Computed values

Q: What does r2SCAN+rVV10 shifted to the HSE06 gap give for Na2AgYCl6 (space group R3)?
A: The direct absorption edge (α = 1 μm⁻¹) is 5.47 eV, the calculated blueshift of the absorption onset from the bandgap is 0.18 eV, the direct absorption edge (α = 10 μm⁻¹) is 5.73 eV, the 589 nm absorption coefficient due to k-conserving transitions is 0.00 per μm and the ideal PCE at 0.5 μm absorber thickness (direct transitions only) is 0.0 %.

Q: What does r2SCAN shifted to the HSE06 gap with spin–orbit coupling give for tetragonal LaBiO2Br2 (space group P4mm)?
A: The direct absorption edge (α = 1 μm⁻¹) is 2.99 eV, the calculated blueshift of the absorption onset from the bandgap is 0.38 eV, the direct absorption edge (α = 10 μm⁻¹) is 3.50 eV, the 589 nm absorption coefficient due to k-conserving transitions is 0.00 per μm and the ideal PCE at 0.5 μm absorber thickness (direct transitions only) is 4.0 %.

Task: estimate the r2SCAN+U shifted to the HSE06 gap result for monoclinic CaCoF5 (space group C2/c).
Answer: direct absorption edge (α = 1 μm⁻¹) 4.90 eV, calculated blueshift of the absorption onset from the bandgap 0.53 eV, direct absorption edge (α = 10 μm⁻¹) 5.40 eV, 589 nm absorption coefficient due to k-conserving transitions 0.00 per μm and ideal PCE at 0.5 μm absorber thickness (direct transitions only) 0.0 %

Q: What does r2SCAN shifted to the HSE06 gap give for rhombohedral Sr3Ta2O8 (space group R-3m)?
A: The direct absorption edge (α = 1 μm⁻¹) is 6.10 eV, the calculated blueshift of the absorption onset from the bandgap is 0.36 eV, the direct absorption edge (α = 10 μm⁻¹) is 7.04 eV, the 589 nm absorption coefficient due to k-conserving transitions is 0.00 per μm and the ideal PCE at 0.5 μm absorber thickness (direct transitions only) is 0.0 %.

Q: What does r2SCAN+rVV10 shifted to the HSE06 gap give for monoclinic Cd3(C4O4)2(OH)2 (space group C2/m)?
A: The direct absorption edge (α = 1 μm⁻¹) is 4.01 eV, the calculated blueshift of the absorption onset from the bandgap is 0.68 eV, the direct absorption edge (α = 10 μm⁻¹) is 4.37 eV, the 589 nm absorption coefficient due to k-conserving transitions is 0.00 per μm and the ideal PCE at 0.5 μm absorber thickness (direct transitions only) is 0.3 %.

Task: estimate the r2SCAN+rVV10 shifted to the HSE06 gap result for monoclinic KPrSiSe4 (space group P21) (remark: 4f levels left out).
Answer: direct absorption edge (α = 1 μm⁻¹) 3.21 eV, calculated blueshift of the absorption onset from the bandgap 0.28 eV, direct absorption edge (α = 10 μm⁻¹) 3.68 eV, 589 nm absorption coefficient due to k-conserving transitions 0.00 per μm and ideal PCE at 0.5 μm absorber thickness (direct transitions only) 2.7 %

Task: estimate the r2SCAN+U shifted to the HSE06 gap result for layered LiCoO2 (space group R-3m).
Answer: direct absorption edge (α = 1 μm⁻¹) 4.31 eV, calculated blueshift of the absorption onset from the bandgap 0.08 eV, direct absorption edge (α = 10 μm⁻¹) 4.42 eV, 589 nm absorption coefficient due to k-conserving transitions 0.00 per μm and ideal PCE at 0.5 μm absorber thickness (direct transitions only) 0.0 %

Q: What does r2SCAN+rVV10 shifted to the HSE06 gap give for TaF5 (space group Pnma)?
A: The direct absorption edge (α = 1 μm⁻¹) is 7.97 eV, the calculated blueshift of the absorption onset from the bandgap is 0.04 eV, the direct absorption edge (α = 10 μm⁻¹) is 8.62 eV, the 589 nm absorption coefficient due to k-conserving transitions is 0.00 per μm and the ideal PCE at 0.5 μm absorber thickness (direct transitions only) is 0.0 %.

Q: What does r2SCAN shifted to the HSE06 gap give for orthorhombic Bi2InTaO7 (space group Imma)?
A: The direct absorption edge (α = 1 μm⁻¹) is 3.74 eV, the calculated blueshift of the absorption onset from the bandgap is 0.49 eV, the direct absorption edge (α = 10 μm⁻¹) is 4.02 eV, the 589 nm absorption coefficient due to k-conserving transitions is 0.00 per μm and the ideal PCE at 0.5 μm absorber thickness (direct transitions only) is 0.5 %.

Task: estimate the r2SCAN+U+rVV10 shifted to the HSE06 gap result for monoclinic CrF4 (space group C2/c).
Answer: direct absorption edge (α = 1 μm⁻¹) 3.34 eV, calculated blueshift of the absorption onset from the bandgap 0.05 eV, direct absorption edge (α = 10 μm⁻¹) 5.02 eV, 589 nm absorption coefficient due to k-conserving transitions 0.00 per μm and ideal PCE at 0.5 μm absorber thickness (direct transitions only) 2.0 %

Q: What does r2SCAN+U shifted to the HSE06 gap give for BaCaCrF7 (space group P21/c)?
A: The direct absorption edge (α = 1 μm⁻¹) is 6.09 eV, the calculated blueshift of the absorption onset from the bandgap is 0.29 eV, the direct absorption edge (α = 10 μm⁻¹) is 8.54 eV, the 589 nm absorption coefficient due to k-conserving transitions is 0.00 per μm and the ideal PCE at 0.5 μm absorber thickness (direct transitions only) is 0.0 %.

Q: What does r2SCAN shifted to the HSE06 gap give for K2SiN2 (space group Ibam)?
A: The direct absorption edge (α = 1 μm⁻¹) is 4.52 eV, the calculated blueshift of the absorption onset from the bandgap is 1.31 eV, the direct absorption edge (α = 10 μm⁻¹) is 5.05 eV, the 589 nm absorption coefficient due to k-conserving transitions is 0.00 per μm and the ideal PCE at 0.5 μm absorber thickness (direct transitions only) is 0.0 %.

Task: estimate the r2SCAN shifted to the HSE06 gap result for monoclinic Na2CuF4 (space group P21/c).
Answer: direct absorption edge (α = 1 μm⁻¹) 5.45 eV, calculated blueshift of the absorption onset from the bandgap 0.01 eV, direct absorption edge (α = 10 μm⁻¹) 7.49 eV, 589 nm absorption coefficient due to k-conserving transitions 0.00 per μm and ideal PCE at 0.5 μm absorber thickness (direct transitions only) 0.0 %

Q: What does r2SCAN+rVV10 shifted to the HSE06 gap give for monoclinic C6H5BF2O2 (space group P21/c)?
A: The direct absorption edge (α = 1 μm⁻¹) is 4.58 eV, the calculated blueshift of the absorption onset from the bandgap is 0.00 eV, the direct absorption edge (α = 10 μm⁻¹) is 4.62 eV, the 589 nm absorption coefficient due to k-conserving transitions is 0.00 per μm and the ideal PCE at 0.5 μm absorber thickness (direct transitions only) is 0.0 %.

Task: estimate the r2SCAN shifted to the HSE06 gap result for CsTl2F7 (space group Cmmm).
Answer: direct absorption edge (α = 1 μm⁻¹) 4.54 eV, calculated blueshift of the absorption onset from the bandgap 0.66 eV, direct absorption edge (α = 10 μm⁻¹) 5.11 eV, 589 nm absorption coefficient due to k-conserving transitions 0.00 per μm and ideal PCE at 0.5 μm absorber thickness (direct transitions only) 0.0 %

Q: What does r2SCAN shifted to the HSE06 gap give for orthorhombic CsScF4 (space group Cmcm)?
A: The direct absorption edge (α = 1 μm⁻¹) is 9.08 eV, the calculated blueshift of the absorption onset from the bandgap is 0.66 eV, the direct absorption edge (α = 10 μm⁻¹) is 9.22 eV, the 589 nm absorption coefficient due to k-conserving transitions is 0.00 per μm and the ideal PCE at 0.5 μm absorber thickness (direct transitions only) is 0.0 %.

Q: What does r2SCAN+rVV10 shifted to the HSE06 gap give for C5H7N3O3 (space group P21/c)?
A: The direct absorption edge (α = 1 μm⁻¹) is 4.68 eV, the calculated blueshift of the absorption onset from the bandgap is 0.08 eV, the direct absorption edge (α = 10 μm⁻¹) is 4.74 eV, the 589 nm absorption coefficient due to k-conserving transitions is 0.00 per μm and the ideal PCE at 0.5 μm absorber thickness (direct transitions only) is 0.0 %.

Q: What does r2SCAN shifted to the HSE06 gap give for monoclinic RbLi2(IO3)3 (space group P21/c)?
A: The direct absorption edge (α = 1 μm⁻¹) is 5.33 eV, the calculated blueshift of the absorption onset from the bandgap is 0.05 eV, the direct absorption edge (α = 10 μm⁻¹) is 5.47 eV, the 589 nm absorption coefficient due to k-conserving transitions is 0.00 per μm and the ideal PCE at 0.5 μm absorber thickness (direct transitions only) is 0.0 %.

Task: estimate the r2SCAN shifted to the HSE06 gap result for monoclinic Ag2PbSiF8 (space group P2/m).
Answer: direct absorption edge (α = 1 μm⁻¹) 4.38 eV, calculated blueshift of the absorption onset from the bandgap 0.59 eV, direct absorption edge (α = 10 μm⁻¹) 6.30 eV, 589 nm absorption coefficient due to k-conserving transitions 0.00 per μm and ideal PCE at 0.5 μm absorber thickness (direct transitions only) 0.0 %

Task: estimate the r2SCAN shifted to the HSE06 gap result for tetragonal BaHfN2 (space group I-42d).
Answer: direct absorption edge (α = 1 μm⁻¹) 3.25 eV, calculated blueshift of the absorption onset from the bandgap 0.14 eV, direct absorption edge (α = 10 μm⁻¹) 3.51 eV, 589 nm absorption coefficient due to k-conserving transitions 0.00 per μm and ideal PCE at 0.5 μm absorber thickness (direct transitions only) 2.4 %

Q: What does r2SCAN+rVV10 shifted to the HSE06 gap give for W(BO3)2 (space group C2/m)?
A: The direct absorption edge (α = 1 μm⁻¹) is 4.07 eV, the calculated blueshift of the absorption onset from the bandgap is 1.10 eV, the direct absorption edge (α = 10 μm⁻¹) is 4.46 eV, the 589 nm absorption coefficient due to k-conserving transitions is 0.00 per μm and the ideal PCE at 0.5 μm absorber thickness (direct transitions only) is 0.2 %.

Q: What does r2SCAN+rVV10 shifted to the HSE06 gap give for C11H10O2 (space group P-1)?
A: The direct absorption edge (α = 1 μm⁻¹) is 3.74 eV, the calculated blueshift of the absorption onset from the bandgap is 0.11 eV, the direct absorption edge (α = 10 μm⁻¹) is 3.94 eV, the 589 nm absorption coefficient due to k-conserving transitions is 0.00 per μm and the ideal PCE at 0.5 μm absorber thickness (direct transitions only) is 0.4 %.

Task: estimate the r2SCAN+rVV10 shifted to the HSE06 gap result for triclinic C18H24N2O10S2 (space group P-1).
Answer: direct absorption edge (α = 1 μm⁻¹) 3.95 eV, calculated blueshift of the absorption onset from the bandgap 0.00 eV, direct absorption edge (α = 10 μm⁻¹) 3.97 eV, 589 nm absorption coefficient due to k-conserving transitions 0.00 per μm and ideal PCE at 0.5 μm absorber thickness (direct transitions only) 0.0 %

Task: estimate the r2SCAN+U shifted to the HSE06 gap result for triclinic Ag2CoAlF7 (space group P-1).
Answer: direct absorption edge (α = 1 μm⁻¹) 4.34 eV, calculated blueshift of the absorption onset from the bandgap 1.08 eV, direct absorption edge (α = 10 μm⁻¹) 6.65 eV, 589 nm absorption coefficient due to k-conserving transitions 0.00 per μm and ideal PCE at 0.5 μm absorber thickness (direct transitions only) 0.2 %

Q: What does r2SCAN+rVV10 shifted to the HSE06 gap give for orthorhombic C18H14N2O5 (space group Cmc21)?
A: The direct absorption edge (α = 1 μm⁻¹) is 3.50 eV, the calculated blueshift of the absorption onset from the bandgap is 0.03 eV, the direct absorption edge (α = 10 μm⁻¹) is 3.54 eV, the 589 nm absorption coefficient due to k-conserving transitions is 0.00 per μm and the ideal PCE at 0.5 μm absorber thickness (direct transitions only) is 1.3 %.

Q: What does r2SCAN+rVV10 shifted to the HSE06 gap give for tetragonal Cs3HF2 (space group I4/mmm)?
A: The direct absorption edge (α = 1 μm⁻¹) is 4.01 eV, the calculated blueshift of the absorption onset from the bandgap is 0.00 eV, the direct absorption edge (α = 10 μm⁻¹) is 5.48 eV, the 589 nm absorption coefficient due to k-conserving transitions is 0.00 per μm and the ideal PCE at 0.5 μm absorber thickness (direct transitions only) is 0.0 %.

Q: What does r2SCAN+U shifted to the HSE06 gap give for tetragonal Fr3Co2F7 (space group I4/mmm)?
A: The direct absorption edge (α = 1 μm⁻¹) is 6.10 eV, the calculated blueshift of the absorption onset from the bandgap is 0.95 eV, the direct absorption edge (α = 10 μm⁻¹) is 7.01 eV, the 589 nm absorption coefficient due to k-conserving transitions is 0.00 per μm and the ideal PCE at 0.5 μm absorber thickness (direct transitions only) is 0.0 %.

Q: What does r2SCAN shifted to the HSE06 gap give for monoclinic LiYSiO4 (space group P21/c)?
A: The direct absorption edge (α = 1 μm⁻¹) is 7.49 eV, the calculated blueshift of the absorption onset from the bandgap is 0.51 eV, the direct absorption edge (α = 10 μm⁻¹) is 7.94 eV, the 589 nm absorption coefficient due to k-conserving transitions is 0.00 per μm and the ideal PCE at 0.5 μm absorber thickness (direct transitions only) is 0.0 %.

Q: What does r2SCAN+rVV10 shifted to the HSE06 gap give for SrHI2 (space group C2/m)?
A: The direct absorption edge (α = 1 μm⁻¹) is 5.39 eV, the calculated blueshift of the absorption onset from the bandgap is 0.55 eV, the direct absorption edge (α = 10 μm⁻¹) is 5.63 eV, the 589 nm absorption coefficient due to k-conserving transitions is 0.00 per μm and the ideal PCE at 0.5 μm absorber thickness (direct transitions only) is 0.0 %.

Task: estimate the r2SCAN+U+rVV10 shifted to the HSE06 gap result for orthorhombic Tl2MnBrCl3 (space group Immm).
Answer: direct absorption edge (α = 1 μm⁻¹) 4.53 eV, calculated blueshift of the absorption onset from the bandgap 0.33 eV, direct absorption edge (α = 10 μm⁻¹) 4.93 eV, 589 nm absorption coefficient due to k-conserving transitions 0.00 per μm and ideal PCE at 0.5 μm absorber thickness (direct transitions only) 0.0 %

Q: What does r2SCAN shifted to the HSE06 gap give for monoclinic LiTaSiO5 (space group C2/c)?
A: The direct absorption edge (α = 1 μm⁻¹) is 5.83 eV, the calculated blueshift of the absorption onset from the bandgap is 0.38 eV, the direct absorption edge (α = 10 μm⁻¹) is 6.01 eV, the 589 nm absorption coefficient due to k-conserving transitions is 0.00 per μm and the ideal PCE at 0.5 μm absorber thickness (direct transitions only) is 0.0 %.

Q: What does r2SCAN+rVV10 shifted to the HSE06 gap give for Rb3Pr3P4S16 (space group P-1) (remark: 4f levels left out)?
A: The direct absorption edge (α = 1 μm⁻¹) is 3.47 eV, the calculated blueshift of the absorption onset from the bandgap is 0.20 eV, the direct absorption edge (α = 10 μm⁻¹) is 4.23 eV, the 589 nm absorption coefficient due to k-conserving transitions is 0.00 per μm and the ideal PCE at 0.5 μm absorber thickness (direct transitions only) is 1.5 %.